Calculations on tetragonal Ca2Sc4As3O2 (space group I4/mmm, no. 139) with r2SCAN yield a n(O 2p) per atom summed over filled states of 5.0 and an O 2p-band center vs. E_F (occupied states) of -6.39 eV.
Calculations on monoclinic C6H4ClNO3 (space group P2_1/c, no. 14) with r²SCAN+rVV10 yield a n(C 2p) per atom summed over filled states of 2.4, a centroid of the occupied C 2p PDOS (E_VBM = 0) of -5.74 eV, a n(H 1s) per atom summed over filled states of 0.6, a centroid of the occupied H 1s PDOS (E_VBM = 0) of -7.17 eV, a n(O 2p) per atom summed over filled states of 4.7 and a centroid of the occupied O 2p PDOS (E_VBM = 0) of -3.80 eV.
Calculations on Rb2ScSi4O10F (space group I4/m) with r2SCAN yield a n(O 2p) per atom summed over filled states of 5.2, a centroid of the occupied O 2p PDOS (E_VBM = 0) of -2.69 eV, a n(F 2p) per atom summed over filled states of 5.6 and a centroid of the occupied F 2p PDOS (E_VBM = 0) of -3.14 eV.
Calculations on triclinic CsPb2NpCl8 (space group P-1, no. 2) with r²SCAN+U yield a n(Np 5f) per atom summed over filled states of 4.2, a centroid of the occupied Np 5f PDOS (E_VBM = 0) of -0.29 eV, a n(Cl 3p) per atom summed over filled states of 5.5 and a centroid of the occupied Cl 3p PDOS (E_VBM = 0) of -2.91 eV.
With r2SCAN, we obtain for Np2Rh2In (space group P4/mbm) a n(Np 6d) per atom summed over filled states of 2.4, a Np 6d-band center vs. E_F (occupied states) of -2.63 eV, a n(Np 5f) per atom summed over filled states of 4.1, a Np 5f-band center vs. E_F (occupied states) of -0.88 eV, a n(Rh 4d) per atom summed over filled states of 8.3 and a Rh 4d-band center vs. E_F (occupied states) of -2.66 eV.
With r²SCAN+rVV10, we obtain for monoclinic Rb2Mg3Br8 (space group C2/m, no. 12) a n(Rb 4p) per atom summed over filled states of 6.0, a centroid of the occupied Rb 4p PDOS (E_VBM = 0) of -9.18 eV, a n(Br 4p) per atom summed over filled states of 5.7 and a centroid of the occupied Br 4p PDOS (E_VBM = 0) of -1.31 eV.
With r²SCAN+rVV10, we obtain for monoclinic Sr4BiAt5 (space group C2/m, no. 12) a n(Bi 6s) per atom summed over filled states of 1.8, a centroid of the occupied Bi 6s PDOS (E_VBM = 0) of -9.41 eV, a n(Bi 6p) per atom summed over filled states of 5.0, a centroid of the occupied Bi 6p PDOS (E_VBM = 0) of -0.73 eV, a n(At 6p) per atom summed over filled states of 5.7 and a centroid of the occupied At 6p PDOS (E_VBM = 0) of -2.88 eV.
With r2SCAN, we obtain for orthorhombic LaNi5Sn2 (space group Immm, no. 71) a n(La 5d) per atom summed over filled states of 2.3, a La 5d-band center vs. E_F (occupied states) of -2.46 eV, a n(La 4f) per atom summed over filled states of 0.2, a La 4f-band center vs. E_F (occupied states) of -1.60 eV, a n(Ni 3d) per atom summed over filled states of 8.9 and a Ni 3d-band center vs. E_F (occupied states) of -1.70 eV.
Calculations on tetragonal Mn6FeIr (space group P4/mmm, no. 123) with r2SCAN yield a n(Mn 3d) per atom summed over filled states of 5.6, a Mn 3d-band center vs. E_F (occupied states) of -3.25 eV, a n(Fe 3d) per atom summed over filled states of 6.8, a Fe 3d-band center vs. E_F (occupied states) of -2.44 eV, a n(Ir 5d) per atom summed over filled states of 8.2 and an Ir 5d-band center vs. E_F (occupied states) of -3.39 eV.
With r2SCAN, we obtain for Mg6CdZnO8 (space group P4/mmm) a n(Cd 4d) per atom summed over filled states of 9.9, a centroid of the occupied Cd 4d PDOS (E_VBM = 0) of -7.53 eV, a n(Zn 3d) per atom summed over filled states of 9.9, a centroid of the occupied Zn 3d PDOS (E_VBM = 0) of -5.48 eV, a n(O 2p) per atom summed over filled states of 5.5 and a centroid of the occupied O 2p PDOS (E_VBM = 0) of -3.67 eV.
With r2SCAN, we obtain for rhombohedral AuIrS2 (space group R-3m, no. 166) a n(Au 5d) per atom summed over filled states of 9.6, a centroid of the occupied Au 5d PDOS (E_VBM = 0) of -3.19 eV, a n(Ir 5d) per atom summed over filled states of 7.6, a centroid of the occupied Ir 5d PDOS (E_VBM = 0) of -2.71 eV, a n(S 3p) per atom summed over filled states of 4.4 and a centroid of the occupied S 3p PDOS (E_VBM = 0) of -4.46 eV.
Calculations on monoclinic Ba4PdP (space group C2/m, no. 12) with r²SCAN+rVV10 yield a n(Ba 5p) per atom summed over filled states of 6.0, a Ba 5p-band center vs. E_F (occupied states) of -14.34 eV, a n(Pd 4d) per atom summed over filled states of 9.7, a Pd 4d-band center vs. E_F (occupied states) of -3.04 eV, a n(P 3p) per atom summed over filled states of 5.0 and a P 3p-band center vs. E_F (occupied states) of -2.03 eV.
With r²SCAN+rVV10, we obtain for triclinic C9H9N5O (space group P-1, no. 2) a n(C 2p) per atom summed over filled states of 2.6, a centroid of the occupied C 2p PDOS (E_VBM = 0) of -5.38 eV, a n(H 1s) per atom summed over filled states of 0.6, a centroid of the occupied H 1s PDOS (E_VBM = 0) of -6.88 eV, a n(O 2p) per atom summed over filled states of 4.7 and a centroid of the occupied O 2p PDOS (E_VBM = 0) of -3.79 eV.
Calculations on monoclinic Rb3YAs2S8 (space group P2_1, no. 4) with r²SCAN+rVV10 yield a n(S 3p) per atom summed over filled states of 4.7 and a centroid of the occupied S 3p PDOS (E_VBM = 0) of -1.92 eV.
With r2SCAN, we obtain for tetragonal La2Co3CuGe4 (space group P-4m2, no. 115) a n(La 5d) per atom summed over filled states of 2.3, a La 5d-band center vs. E_F (occupied states) of -2.75 eV, a n(La 4f) per atom summed over filled states of 0.2, a La 4f-band center vs. E_F (occupied states) of -1.66 eV, a n(Co 3d) per atom summed over filled states of 7.9 and a Co 3d-band center vs. E_F (occupied states) of -1.61 eV.
Calculations on LaPdSn (space group P-62m) with r2SCAN yield a n(Sn 5s) per atom summed over filled states of 1.4, a Sn 5s-band center vs. E_F (occupied states) of -7.63 eV, a n(Sn 5p) per atom summed over filled states of 2.7 and a Sn 5p-band center vs. E_F (occupied states) of -2.66 eV.
Calculations on orthorhombic C7H6AgNO2 (space group Pna2_1, no. 33) with r²SCAN+rVV10 yield a n(N 2p) per atom summed over filled states of 4.1, a centroid of the occupied N 2p PDOS (E_VBM = 0) of -6.45 eV, a n(H 1s) per atom summed over filled states of 0.6 and a centroid of the occupied H 1s PDOS (E_VBM = 0) of -6.84 eV.
With r²SCAN+rVV10, we obtain for monoclinic C6H5Cu2N5 (space group P2_1/c, no. 14) a n(H 1s) per atom summed over filled states of 0.5 and a centroid of the occupied H 1s PDOS (E_VBM = 0) of -7.58 eV.
Calculations on tetragonal LaY2ScO (space group P4/mmm, no. 123) with r2SCAN yield a n(Sc 3d) per atom summed over filled states of 1.6, a Sc 3d-band center vs. E_F (occupied states) of -0.65 eV, a n(O 2p) per atom summed over filled states of 4.9 and an O 2p-band center vs. E_F (occupied states) of -5.40 eV.
With r2SCAN, we obtain for Tl3CeF7 (space group Cm) a n(Ce 4f) per atom summed over filled states of 0.8, a centroid of the occupied Ce 4f PDOS (E_VBM = 0) of -2.20 eV, a n(F 2p) per atom summed over filled states of 5.5 and a centroid of the occupied F 2p PDOS (E_VBM = 0) of -2.59 eV.
Calculations on orthorhombic Mg3ZnIn2 (space group Ibam, no. 72) with r2SCAN yield a n(Zn 3d) per atom summed over filled states of 10, a Zn 3d-band center vs. E_F (occupied states) of -7.61 eV, a n(In 5s) per atom summed over filled states of 1.7, an In 5s-band center vs. E_F (occupied states) of -5.70 eV, a n(In 5p) per atom summed over filled states of 3.4 and an In 5p-band center vs. E_F (occupied states) of -2.36 eV.
Calculations on Ca2Ir5InSi2 (space group P4/mbm) with r2SCAN yield a n(Ir 5d) per atom summed over filled states of 8.3, an Ir 5d-band center vs. E_F (occupied states) of -2.68 eV, a n(In 5s) per atom summed over filled states of 1.2, an In 5s-band center vs. E_F (occupied states) of -6.47 eV, a n(In 5p) per atom summed over filled states of 2.4 and an In 5p-band center vs. E_F (occupied states) of -3.34 eV.
Calculations on Ce2MgSi2 (space group P4/mbm) with r2SCAN yield a n(Ce 5d) per atom summed over filled states of 2.4, a Ce 5d-band center vs. E_F (occupied states) of -1.94 eV, a n(Ce 4f) per atom summed over filled states of 1.1, a Ce 4f-band center vs. E_F (occupied states) of -0.33 eV, a n(Si 3p) per atom summed over filled states of 3.0 and a Si 3p-band center vs. E_F (occupied states) of -2.25 eV.
Calculations on rhombohedral Bi3ScO6 (space group R-3, no. 148) with r2SCAN yield a n(O 2p) per atom summed over filled states of 5.0 and a centroid of the occupied O 2p PDOS (E_VBM = 0) of -2.54 eV.
Calculations on YPd3In2 (space group P-3m1) with r2SCAN yield a n(In 5p) per atom summed over filled states of 2.2 and an In 5p-band center vs. E_F (occupied states) of -3.16 eV.
With r2SCAN, we obtain for tetragonal Ni12Ga3Al (space group P4/mmm, no. 123) a n(Ni 3d) per atom summed over filled states of 8.8, a Ni 3d-band center vs. E_F (occupied states) of -2.00 eV, a n(Ga 4s) per atom summed over filled states of 1.3, a Ga 4s-band center vs. E_F (occupied states) of -7.43 eV, a n(Ga 4p) per atom summed over filled states of 2.5 and a Ga 4p-band center vs. E_F (occupied states) of -4.37 eV.
Calculations on tetragonal Ni2InAl (space group P4/mmm, no. 123) with r2SCAN yield a n(Al 3p) per atom summed over filled states of 2.4 and an Al 3p-band center vs. E_F (occupied states) of -4.34 eV.
With r2SCAN, we obtain for orthorhombic BaLaAg4 (space group Pmmm, no. 47) a n(Ba 5p) per atom summed over filled states of 6.0, a Ba 5p-band center vs. E_F (occupied states) of -13.98 eV, a n(La 5d) per atom summed over filled states of 2.2, a La 5d-band center vs. E_F (occupied states) of -2.01 eV, a n(La 4f) per atom summed over filled states of 0.1 and a La 4f-band center vs. E_F (occupied states) of -1.83 eV.
With r²SCAN+rVV10, we obtain for triclinic C6H6KNaO7 (space group P-1, no. 2) a n(K 3p) per atom summed over filled states of 6.0, a centroid of the occupied K 3p PDOS (E_VBM = 0) of -11.14 eV, a n(H 1s) per atom summed over filled states of 0.6, a centroid of the occupied H 1s PDOS (E_VBM = 0) of -5.23 eV, a n(C 2p) per atom summed over filled states of 2.3 and a centroid of the occupied C 2p PDOS (E_VBM = 0) of -5.12 eV.
With r2SCAN, we obtain for orthorhombic NbCo6Ga5 (space group Cmmm, no. 65) a n(Nb 4d) per atom summed over filled states of 4.3, a Nb 4d-band center vs. E_F (occupied states) of -3.48 eV, a n(Co 3d) per atom summed over filled states of 7.9, a Co 3d-band center vs. E_F (occupied states) of -2.24 eV, a n(Ga 4s) per atom summed over filled states of 1.1 and a Ga 4s-band center vs. E_F (occupied states) of -7.85 eV.
With r²SCAN+rVV10, we obtain for rhombohedral La7CuBr12 (space group R-3, no. 148) a n(Br 4p) per atom summed over filled states of 5.3 and a Br 4p-band center vs. E_F (occupied states) of -5.08 eV.
Calculations on La2MnGa6 (space group Fm-3m) with r2SCAN yield a n(La 5d) per atom summed over filled states of 2.3, a La 5d-band center vs. E_F (occupied states) of -2.45 eV, a n(La 4f) per atom summed over filled states of 0.2, a La 4f-band center vs. E_F (occupied states) of -1.52 eV, a n(Mn 3d) per atom summed over filled states of 5.6 and a Mn 3d-band center vs. E_F (occupied states) of -2.71 eV.